Calculated properties

Q: What does r²SCAN give for the 12 O atoms (those within 4 Å of the defect) at an O vacancy holding one H (charge -1; as H on metal; the missing O was bonded to 3 In; nearest metals In at 1.8 Å, In at 2.0 Å, In at 3.0 Å, In at 3.5 Å and Zn at 3.5 Å) in amorphous In-Zn-O with In:Zn = 2:1 (remark: not checked against measurements; a learned potential made the glass; it may ionize in a larger cell; metals trap two of the electrons, and in HSE06 such forms are almost never as stable as charge +1; includes a lasting rearrangement of the glass; without the cell's charged background, about 0.2 eV higher per unit of positive charge)?
A: The initial-state contribution to the mean oxygen 1s binding-energy shift from the same atoms in the absence of the defect is -0.22 eV.

Q: What does r²SCAN give for the 15 non-hydroxyl O atoms (those within 4 Å of the defect) at interstitial H (charge +1; as a hydroxyl; nearest metals Ga at 2.3 Å, Ga at 2.4 Å, Ga at 2.4 Å, Ga at 2.5 Å and Ga at 2.9 Å) in amorphous Ga2O3 (remark: not checked against measurements; a learned potential made the glass; without the cell's charged background, about 0.2 eV higher per unit of positive charge)?
A: The initial-state contribution to the mean oxygen 1s binding-energy shift from the same atoms in the absence of the defect is 0.28 eV.

Q: What does r²SCAN give for the 108 O atoms in amorphous In-Ga-O with In:Ga = 1:1 (defect-free, quenched sample 8) (remark: not checked against measurements; a learned potential made the glass)?
A: The average initial-state O 1s binding energy shift of the 6 atoms coordinated by 3 Ga, relative to the average over all O atoms is 0.46 eV, the mean initial-state O 1s core-level shift (CLS) of the 31 sites with 2 In and 1 Ga nearest neighbours, relative to the mean binding energy of all O sites is -0.19 eV, the mean initial-state O 1s core-level shift (CLS) of the 14 sites with 2 In and 2 Ga nearest neighbours, relative to the mean binding energy of all O sites is 0.22 eV, the average initial-state O 1s binding energy shift of the 5 atoms coordinated by 3 In, relative to the average over all O atoms is -0.29 eV, the mean initial-state O 1s core-level shift (CLS) of the 16 sites with 3 In and 1 Ga nearest neighbours, relative to the mean binding energy of all O sites is 0.04 eV and the average initial-state O 1s binding energy shift of the 4 atoms coordinated by 4 In, relative to the average over all O atoms is 0.10 eV.

Q: What does r²SCAN give for the 10 non-hydroxyl O atoms (those within 4 Å of the defect) at interstitial H (charge -1; as a hydroxyl; nearest metals Ga at 2.5 Å, Ga at 2.7 Å, In at 2.7 Å, In at 2.7 Å and Zn at 2.8 Å) in amorphous multicomponent oxide with In, Ga and Zn cations in a mole ratio of 1:4:1 (remark: not checked against measurements; a learned potential made the glass; metals trap two of the electrons, and in HSE06 such forms are almost never as stable as charge +1; includes a lasting rearrangement of the glass; without the cell's charged background, about 0.2 eV higher per unit of positive charge)?
A: The initial-state contribution to the mean oxygen 1s binding-energy shift from the same atoms in the absence of the defect is -0.15 eV.

Q: What does r²SCAN give for the 14 O atoms (those within 4 Å of the defect) at an O vacancy with one H 2.2 Å away (charge -1; as H on metal; the missing O was bonded to 2 Ga and 1 Zn; the metals nearest to the vacant site are Ga at 1.4 Å, Ga at 1.6 Å, Zn at 2.4 Å, Ga at 2.7 Å and Zn at 3.1 Å) in amorphous Ga-Zn-O with Ga:Zn = 5:1 (remark: not checked against measurements; a learned potential made the glass; metals trap two of the electrons; without the cell's charged background, about 0.2 eV higher per unit of positive charge)?
A: The initial-state contribution to the mean oxygen 1s binding-energy shift from the same atoms in the absence of the defect is -0.15 eV.

Q: What does r²SCAN give for the 11 O atoms (those within 4 Å of the defect) at interstitial H (charge -1; as H on metal; nearest metals Zn at 1.6 Å, In at 2.0 Å, Zn at 2.7 Å, Zn at 2.8 Å and Zn at 3.1 Å) in amorphous multicomponent oxide with In, Ga and Zn cations in a mole ratio of 4:2:3 (remark: not checked against measurements; a learned potential made the glass; usually not the lowest form at this charge; includes a lasting rearrangement of the glass; without the cell's charged background, about 0.2 eV higher per unit of positive charge)?
A: The initial-state contribution to the mean oxygen 1s binding-energy shift from the same atoms in the absence of the defect is -0.18 eV.

Task: estimate the r²SCAN result for the 11 non-hydroxyl O atoms (those within 4 Å of the defect) at interstitial H (charge +1; as a hydroxyl; nearest metals Zn at 2.3 Å, Zn at 2.5 Å, Ga at 2.6 Å, Zn at 2.8 Å and Ga at 2.9 Å) in amorphous Ga-Zn oxide (Ga:Zn = 1:2) (remark: not checked against measurements; a learned potential made the glass; includes a lasting rearrangement of the glass; without the cell's charged background, about 0.2 eV higher per unit of positive charge).
Answer: initial-state contribution to the mean oxygen 1s binding-energy shift from the same atoms in the absence of the defect -0.02 eV

Task: estimate the r²SCAN result for the 11 non-hydroxyl O atoms (those within 4 Å of the defect) at interstitial H (charge -1; as a hydroxyl; nearest metals Zn at 2.4 Å, Zn at 2.5 Å, Zn at 2.6 Å, Zn at 2.6 Å and Zn at 2.8 Å) in amorphous Ga-Zn oxide (Ga:Zn = 1:5) (remark: not checked against measurements; a learned potential made the glass; it may ionize in a larger cell; metals trap two of the electrons, and in HSE06 such forms are almost never as stable as charge +1; includes a lasting rearrangement of the glass; without the cell's charged background, about 0.2 eV higher per unit of positive charge).
Answer: initial-state contribution to the mean oxygen 1s binding-energy shift from the same atoms in the absence of the defect 0.16 eV

Task: estimate the r²SCAN result for the 13 O atoms (those within 4 Å of the defect) at an O vacancy holding one H (charge -1; as H on metal; the missing O was bonded to 2 Ga and 2 Zn; nearest metals Zn at 1.8 Å, Zn at 2.2 Å, Ga at 2.7 Å, Ga at 3.1 Å and Ga at 3.4 Å) in amorphous multicomponent oxide with In, Ga and Zn cations in a mole ratio of 1:3:6 (remark: not checked against measurements; a learned potential made the glass; it may ionize in a larger cell; metals trap two of the electrons, and in HSE06 such forms are almost never as stable as charge +1; without the cell's charged background, about 0.2 eV higher per unit of positive charge).
Answer: initial-state contribution to the mean oxygen 1s binding-energy shift from the same atoms in the absence of the defect -0.22 eV

Q: What does PBEsol on HSE06 geometries give for the model's 4 O atoms bonded to two Hf and one In in the amorphous HfO2 in a stack of amorphous HfO2 film on amorphous In3GaZn2O8 (remark: atoms' shifts narrowly missed their lab check; one small model of the interface)?
A: The average O 1s binding-energy shift in the initial-state approximation, referenced to the mean of the oxygen atoms inside the amorphous HfO2 is -0.12 eV, the lowest initial-state O 1s BE shift with respect to the average line position inside the a-HfO2 is -0.29 eV and the maximum initial-state O 1s core-level shift relative to the mean line inside the amorphous HfO2 is 0.04 eV.

Q: What does r²SCAN give for the 13 O atoms (those within 4 Å of the defect) at interstitial H (charge -1; as H on metal; nearest metals Zn at 1.7 Å, In at 1.8 Å, Zn at 2.8 Å, Ga at 3.1 Å and In at 3.2 Å) in amorphous In-Ga-Zn oxide (In:Ga:Zn = 3:1:1) (remark: not checked against measurements; a learned potential made the glass; usually not the lowest form at this charge; without the cell's charged background, about 0.2 eV higher per unit of positive charge)?
A: The initial-state contribution to the mean oxygen 1s binding-energy shift from the same atoms in the absence of the defect is -0.07 eV.

Task: estimate the r²SCAN result for the 12 O atoms (those within 4 Å of the defect) at an O vacancy (charge +2; the missing O was bonded to 2 In and 2 Ga; nearest metals Ga at 2.3 Å, In at 2.3 Å, Ga at 2.4 Å, In at 2.6 Å and Ga at 3.4 Å) in amorphous In-Ga oxide (In:Ga = 3:1) (remark: not checked against measurements; a learned potential made the glass; includes a lasting rearrangement of the glass; without the cell's charged background, about 0.2 eV higher per unit of positive charge).
Answer: initial-state contribution to the mean oxygen 1s binding-energy shift from the same atoms in the absence of the defect 0.35 eV